| Crystal | Method | Remark | Result |
|---|---|---|---|
| iodine adatom on a free-standing trigonal-prismatic (2H) MoSe₂ monolayer | HSE06 hybrid DFT | not checked against measurements | E^f[X^0] with μ_I fixed at bulk elemental I 0.77 eV |
| an adatom of vanadium on free-standing monolayer 2H-WS2 | r²SCAN+rVV10 | not checked against measurements | E_form (neutral, bcc V reference) 2.96 eV |
| Ni_Pt + V_Se complex in suspended monolayer 1T-PtSe₂ | HSE06 hybrid DFT | depends on the cell's size; a hybrid suits the metal reservoir poorly; a lower bound, as the guest's own compounds aren't counted; not checked against measurements | formation energy of the neutral defect under Pt-rich conditions, with μ_Ni referenced to fcc Ni 1.62 eV; formation energy of the neutral defect under Se-rich conditions, with μ_Ni referenced to fcc Ni 0.85 eV |
| neighbouring Nb_W + O_Se defect pair in a free-standing 2H-WSe₂ monolayer | r²SCAN+rVV10 | not checked against measurements | formation energy when neutral (from bcc Nb, O2 gas, bcc W and solid Se) -2.93 eV |